DFT results

At the r²SCAN level, an In atom (neighbours O at 2.14, 2.14, 2.15, 2.18 and 2.24 Å; nearest metal Zn at 3.08 Å; 2.29 Å from the defect) at an O vacancy (charge +1; the missing O was bonded to 2 In, 1 Ga and 1 Zn; nearest metals Ga at 1.9 Å, Zn at 2.0 Å, In at 2.2 Å, In at 2.3 Å and In at 3.7 Å) in a-InGaZnO₄ cooled at a rate of 270 × 10¹² K/s (remark: not checked against measurements; a learned potential made the glass; it may ionize in a larger cell; this method's Ga and In couplings were 30 to 70% too small in two measured radicals; the isotropic part lacks core polarization; this form is never the stable one in HSE06) shows an isotropic ¹¹⁵In hyperfine coupling of 790 MHz, a principal ¹¹⁵In hyperfine value (smallest in size) of 779 MHz, a principal ¹¹⁵In hyperfine value (middle in size) of 781 MHz and a principal ¹¹⁵In hyperfine value (largest in size) of 811 MHz.